InGaZnO4 in the amorphous state, In atom (neighbours O at 2.04, 2.11, 2.16, 2.24 and 2.26 Å; H at 2.13 Å; nearest metal Zn at 3.04 Å; 2.13 Å from the defect) at an O vacancy holding two H (charge +1; as two H on metals; the missing O was bonded to 3 In and 1 Zn; nearest metals Zn at 1.7 Å, In at 2.3 Å, In at 2.3 Å, In at 2.5 Å and Zn at 3.0 Å) by LAK on r2SCAN geometries (remark: a learned potential made the glass; the structure isn't a minimum in HSE06; the isotropic part lacks core polarization; this form is never the stable one in HSE06) → a_iso(¹¹⁵In) 9.5 MHz, ¹¹⁵In hyperfine coupling tensor principal component (smallest in magnitude) -1.9 MHz, ¹¹⁵In hyperfine coupling tensor principal component (intermediate in magnitude) -6.4 MHz, strongest principal hyperfine coupling to the indium-115 nucleus 36.9 MHz